First-principles data

Compound	Space group	Case	Method	Remark	Result
Ru(C2H5)Cl3 adsorbed on Ru(0001)	-	-	RPBE//rev-vdW-DF2	the same calculation in rev-vdW-DF2 missed its lab check	ΔE_form (ref. Ru(s), CH₄(g), HCl(g), H₂(g)) 0.24 eV
amorphous SiO₂ surface bearing 4.1 OH groups per nm²	-	reaction O-H* + Ru(EtCp)2 → O-Ru(EtCp)* + EtCpH (Ru(EtCp)2 = bis(ethylcyclopentadienyl)ruthenium) at a full inhibitor layer of acetic acid (bound by AcOH + OH* → C2H3O2* + H2O; 3.4 per nm²), less one molecule per cell,, 1.45 nm² supercell, gas pressure 10 Pa	transition-state theory on optB88-vdW//r2SCAN+rVV10	not checked against measurements; one patch of a glass that a learned potential made; the slab has a lower form; with estimated vibrations	log10 of the site-normalised net rate (s⁻¹) at 150 °C, parallel reactions not considered -15.0; log10 of the site-normalised net rate (s⁻¹) at 250 °C, parallel reactions not considered -12.1; log10 of the site-normalised net rate (s⁻¹) at 350 °C, parallel reactions not considered -10.5
interstitial C near the interface of SiO₂ on the polar faces of 4H-SiC	-	0.9 Å into the amorphous SiO2 from interface 1, the Si face, (0001), of 4H-SiC against SiO2, bonded to 1 C + 1 O + 1 Si at charge +2, bonded to 1 C + 2 Si at charge -2, Fermi level at the VBM of 4H-SiC, against graphite	HSE06 hybrid DFT	one site in one model; the defect moves or rebonds away from this site; not checked against measurements	formation energy (q = +2) -0.98 eV; formation energy (q = 0) 1.62 eV; formation energy (q = -1) 3.95 eV; formation energy (q = -2) 7.06 eV
gas-phase dissociation AlH(OSiMe3) → AlH + OSiMe3	-	-	r2SCAN-D4//ωB97X-D3(BJ)	not checked against measurements	ΔE_diss(0 K) 4.43 eV
first transition state in the aqueous cleavage of the Si-O bond of Si(OH)3-OB(OH)3⁻ (a cluster model of borosilicate glass) by HF with H3O⁺	-	3 further explicit waters, etchant at 1 mol/L, its parts already together, associative path; at this point: Si-F forms	B3LYP-D4/C-PCM	-	Si–O_LG distance (LG: leaving group) 1.614 angstrom; magnitude of the imaginary vibrational frequency 150 cm-1; length of the forming Si–F bond 2.063 angstrom; angle of the bond being formed to the leaving-group bond 87 degrees
extra Cu atom in porous OSG (SiCOH) with CH3:Si = 2:3	-	charge state 0, averaged over the lowest-energy site in each cell	DD-PBE0 on r2SCAN geometries	not checked against measurements; the glass is a bond-switching model	solution energy referenced to the isolated Cu atom 0.12 eV
In-Ga-Zn oxide (amorphous, 2:1:1 metal atomic ratio)	-	O atom (bonded to 1 In, 1 Ga and 1 Zn at 1.85 to 2.05 Å), melt-quench model no. 7, without defects	HSE06 on r2SCAN geometries	such values missed their lab check; a learned potential made the glass; the sign means little, as η is near 1	¹⁷O quadrupolar coupling constant C_Q 3.92 MHz
Si(111):H (1 H per top Si) + 2.6 HCl/nm²	-	recoil ejection of Cl from the surface, outermost Cl atom with 1 Cl-Si bond to the surface, recoil along the outward surface normal, 1.15 nm² cell, 0 K	r2SCAN molecular dynamics	this method missed its lab check on differences between elements' cohesive energies; from the kinematics of one elastic head-on hit from behind, so not a sputtering threshold	E_min for He ions to deliver the threshold recoil 10.7 eV; E_min for Ne ions to deliver the threshold recoil 4.22 eV; E_min for Ar ions to deliver the threshold recoil 3.91 eV; E_min for Kr ions to deliver the threshold recoil 4.67 eV; E_min for Xe ions to deliver the threshold recoil 5.82 eV; incident e⁻ energy at the onset of ejection by direct momentum transfer 59.5 keV
gaseous SiF2(NH2)2⁺	-	doublet, cation of: diaminodifluorosilane	ωB97X-D3(BJ)	-	Si–F distance (center to ligand) 1.553 angstrom; Si–N distance (center to ligand) 1.722 angstrom; θ(F–Si–F) 116 degrees; θ_F-Si-N 111 degrees; θ(N–Si–N) 96 degrees
SiCl₃_ad → SiCl₂_ad + Cl_ad on RhSi(011) (MnP-type, Si-terminated, axes b < a < c)	-	-	rev-vdW-DF2	this method missed its lab check; no saddle, as the path falls straight to the products; the top lies below the separated reactants or products	Ea along the proposed path (from the adsorbed reactant) -0.07 eV
monoclinic HfO₂, space group P21/c, doped with yttrium (6.25% of cation sites) and containing 1.56% compensating oxygen vacancies	-	epitaxially strained to the (001) plane of the polar phase at -3% biaxial strain, in its own lowest-energy orientation, single Hf₃₀Y₂O₆₃ SQS	r2SCAN+rVV10	-	mean Born charge of yttrium 3.97 e; mean Born charge of hafnium 5.12 e; mean Born charge of oxygen -2.56 e
bare (110) face of molybdenum	-	reaction [C5H4N]* + Hf(NMe2)4 → NMe2* + [C5H4N]Hf(NMe2)3* (Hf(NMe2)4 = tetrakis(dimethylamido)hafnium) at a full inhibitor layer of pyridine (bound by pyridine → C5H4N* + ½ H2; 4.6 per nm²), less one molecule per cell,, 1.54 nm² supercell, gas pressure 10 Pa	transition-state theory on r2SCAN+rVV10	not checked against measurements; from a constrained structure, not a true saddle; the product can fall back, so it assumes a further step that takes 1 s; with estimated vibrations	log10 of the site-normalised net rate (s⁻¹) at 150 °C, parallel reactions not considered -12.9; log10 of the site-normalised net rate (s⁻¹) at 250 °C, parallel reactions not considered -13.0; log10 of the site-normalised net rate (s⁻¹) at 350 °C, parallel reactions not considered -13.9
the reaction Ni(tmeda)Cl2* + AlCl2* → Ni(tmeda)Cl* + AlCl3* on Al/Ni-terminated NiAl(110)	-	tmeda: tetramethylethylenediamine	optB88-vdW//rev-vdW-DF2	the same calculation in rev-vdW-DF2 missed its lab check; the saddle is only one stage's, and another may be higher; a lower minimum lies just before the saddle; DFT didn't follow the whole path	ΔE‡ from the separately adsorbed reactants 0.23 eV
Rh(111) with a terrace Cl density of 6.0 per nm²	-	etch step *RhCl + *Cl → RhCl2(g) (the Rh is an adatom, and takes Cl from the terrace), 0.99 nm² supercell	r2SCAN+rVV10	other bonds change too; r2SCAN+rVV10's magnetism here may be an artefact	interatomic Rh-Cl distance in the activated complex (bond made by the reaction) 2.95 angstrom; Rh-Cl separation at the saddle point (bond broken in the reaction) 2.43 angstrom; lower bound on the barrier's imaginary frequency along the reaction coordinate at the transition state 37 cm-1
AuAl2	Fm-3m	H migration by the interstitial mechanism	PBEsol on rescaled r2SCAN geometries	not checked against measurements	activation barrier for 3D migration neglecting zero-point vibrational energy 0.10 eV; Em for 3D diffusion (incl. r2SCAN ZPE) 0.05 eV
amorphous HfO₂ surface bearing 6.7 OH groups per nm²	-	reaction O-H* + HfCp2Cl2 → O-Hf(C5H5)2Cl* + HCl (HfCp2Cl2 = dichlorobis(cyclopentadienyl)hafnium) at a full inhibitor layer of acetylacetone (enol) (bound by Hacac + OH* → C5H7O2* + H2O; 3.3 per nm²), less one molecule per cell,, 1.19 nm² supercell, gas pressure 10 Pa	transition-state theory on r2SCAN+rVV10	not checked against measurements; a higher saddle may lie on the way; a spectator ligand has slipped on or left its metal; from a constrained structure, not a true saddle; one patch of a glass that a learned potential made; the true top may be higher; with estimated vibrations	log10 of the site-normalised net rate (s⁻¹) at 150 °C, parallel reactions not considered -30.0; log10 of the site-normalised net rate (s⁻¹) at 250 °C, parallel reactions not considered -24.3; log10 of the site-normalised net rate (s⁻¹) at 350 °C, parallel reactions not considered -20.5
Σ3 (112) symmetric tilt grain boundary about the [11̄0] axis in CsCl-type RuAl, with Ru substituting for Al	-	1.15 at/nm² of solute	LAK + Landauer transport	the same calculation in r2SCAN missed its lab check on pure metals' clean boundaries; may not be converged	change in specific resistance relative to the clean grain boundary 0.183 fΩ m²; specific resistance 0.880 fΩ m²; average reflection probability R 54.5 %; specific Landauer conductance (per unit area) 0.6201 ×10¹⁵ S/m²
CH₂C(CH₂)OH* → CH₂C(CH)OH* + H* on Ni(111)	-	-	rev-vdW-DF2	-	r(C···H) of the scissile bond in the transition structure 1.73 angstrom; ν_imag of the transition state (magnitude, slab frozen) 802 cm-1; transition-state net Bader charge of the adsorbate -0.48 e; E_ZPE(TS) − E_ZPE(IS) -0.13 eV
4-layer stack of H-MoTe2 in AbA BcB AbA BaB stacking	-	atomic planes listed from the bottom, A/B/C for anions and a/b/c for cations	HSE06 on r2SCAN+rVV10 geometries	not checked against measurements	valence band maximum at the Γ point with respect to the top-surface vacuum level -5.126 eV; fraction of the VBM probability density in layer 1 from the bottom 11 %; fraction of the VBM probability density in layer 2 from the bottom 45 %; fraction of the VBM probability density in layer 3 from the bottom 36 %; fraction of the VBM probability density in layer 4 from the bottom 8 %; conduction-band minimum (CBM) located 0.60 of the way from Γ to K, measured from the upper-surface vacuum level -3.782 eV
beta-silicon nitride	-	C–O complex (C_N–Oᵢ), lowest formation energy configuration for each q	HSE06 hybrid DFT	the supercell may bias an open shell's anisotropy; a charge isn't stable at this strain; not checked against measurements	defect level E(0/-1) − Ev, hydrostatic strain with ΔV/V₀ = +1.5% 1.434 eV; (0/-1) charge transition level above the VBM at +2% biaxial strain in the (001) plane 1.651 eV
the gas-phase dissociative electron attachment e⁻ + InEtCl2 → InCl2 + C2H5⁻	-	-	r2SCAN-D4//ωB97X-D3(BJ)	not checked against measurements	Eth (thermochemical, 0 K) 2.64 eV
alpha-Al2O3	R-3c	Ca on Al's site next to interstitial H, charge +2, C1 symmetry, atom: the defect's H, with 1 O as neighbours	r2SCAN meta-GGA	-	H···A distance (A = nearest acceptor faced by O–H, here O) 1.77 angstrom; donor–acceptor distance d(O···O) for the closest acceptor faced by O–H 2.57 angstrom; O-H···O angle to the nearest acceptor that the O-H bond points toward 136 degrees
tetragonal CuAuSn	I4/mmm, No. 139	-	r2SCAN meta-GGA	not checked against measurements	ρ₀λ product along a (constant mean free path approximation) 9.39 ×10⁻¹⁶ Ω m²; product of bulk resistivity and electron mean free path for current along c, with constant mean free path 15.9 ×10⁻¹⁶ Ω m²; ρλ averaged over directions at constant λ 10.9 ×10⁻¹⁶ Ω m²
magnesium oxide (MgO)	-	B at the Mg position, charge -1, atom: B with 1 O at 1.36 Å, part of the defect	HSE06 ΔSCF on r2SCAN geometries	such values missed their lab check, which had only other elements	B 1s core-level shift with respect to B_Mg in the +1 charge state -3.79 eV